First-principles data

Ti$_{2}$AuC [No. 63] by r²SCAN → field gradient Vzz (Au) 18.9 ×10²¹ V/m², field gradient's asymmetry (Au) 0.02, quadrupole coupling size (Au) 249 MHz, highest NQR line (Au) 125 MHz
Ca$_{2}$Pt$_{2}$Bi [No. 15] by r²SCAN → field gradient Vzz (Pt) 29.9 ×10²¹ V/m², field gradient's asymmetry (Pt) 0.63
La$_{3}$IrC$_{4}$ [No. 12] by r²SCAN → field gradient Vzz (Ir) -59.7 ×10²¹ V/m², field gradient's asymmetry (Ir) 0.22, quadrupole coupling size (Ir) 1178 MHz, highest NQR line (Ir) 593 MHz
ZrNi$_{2}$Pt [No. 63] by r²SCAN → field gradient Vzz (Pt) 17.0 ×10²¹ V/m², field gradient's asymmetry (Pt) 0.51
Y$_{2}$Ru$_{3}$Pt [No. 166] by r²SCAN → field gradient Vzz (Pt) -25.0 ×10²¹ V/m², field gradient's asymmetry (Pt) 0.00
HgAu$_{2}$Te$_{2}$ [No. 12] by r2SCAN+rVV10 → field gradient Vzz (Hg) -45.1 ×10²¹ V/m², field gradient's asymmetry (Hg) 0.29, quadrupole coupling size (Hg) 422 MHz, highest NQR line (Hg) 214 MHz, field gradient Vzz (Au) -45.9 ×10²¹ V/m², field gradient's asymmetry (Au) 0.18
skutterudite ThPt$_{4}$Ge$_{12}$ by r²SCAN → field gradient Vzz (Pt) 7.41 ×10²¹ V/m², field gradient's asymmetry (Pt) 0.00
Ca$_{3}$Ir$_{2}$Ga$_{3}$ [No. 62] by r²SCAN → field gradient Vzz (Ir) -13.0 ×10²¹ V/m², field gradient's asymmetry (Ir) 0.55, quadrupole coupling size (Ir) 256 MHz, highest NQR line (Ir) 135 MHz
Mg$_{4}$RhPd$_{2}$Au [No. 166] by r²SCAN → field gradient Vzz (Au) 2.35 ×10²¹ V/m², field gradient's asymmetry (Au) 0.00, quadrupole coupling size (Au) 31.0 MHz, highest NQR line (Au) 15.5 MHz
GdNpSe$_{4}$ [No. 44] by r2SCAN+rVV10 → field gradient Vzz (Gd) -2.32 ×10²¹ V/m², field gradient's asymmetry (Gd) 0.26, quadrupole coupling size (Gd) 71.2 MHz, highest NQR line (Gd) 36.0 MHz
Sc2Pt2In [Immm] by r²SCAN → field gradient Vzz (Pt) 28.6 ×10²¹ V/m², field gradient's asymmetry (Pt) 0.11
Ba$_{12}$Pd$_{6}$Sb [No. 204] by r²SCAN → field gradient Vzz (Ba) 6.29 ×10²¹ V/m², field gradient's asymmetry (Ba) 0.41, quadrupole coupling size (Ba) 35.9 MHz, highest NQR line (Ba) 18.5 MHz, field gradient Vzz (Pd) 7.64 ×10²¹ V/m², field gradient's asymmetry (Pd) 0.47
LaPtAl$_{4}$Ge$_{2}$ [No. 166] by r²SCAN → field gradient Vzz (Pt) -4.12 ×10²¹ V/m², field gradient's asymmetry (Pt) 0.00
ordered Ba$_{3.5}$Ca$_{0.5}$IrO$_{6}$ [No. 155] by r²SCAN → field gradient Vzz (Ir) -28.3 ×10²¹ V/m², field gradient's asymmetry (Ir) 0.35
Ba$_{8}$Ni$_{2}$Ag [No. 12] by r²SCAN → field gradient Vzz (Ni) -3.63 ×10²¹ V/m², field gradient's asymmetry (Ni) 0.21, quadrupole coupling size (Ni) 14.2 MHz, highest NQR line (Ni) 7.17 MHz, field gradient Vzz (Ag) 3.88 ×10²¹ V/m², field gradient's asymmetry (Ag) 0.92
Rb$_{2}$IrBr$_{2}$F$_{4}$ [No. 139] by r²SCAN → field gradient Vzz (Ir) -41.2 ×10²¹ V/m², field gradient's asymmetry (Ir) 0.00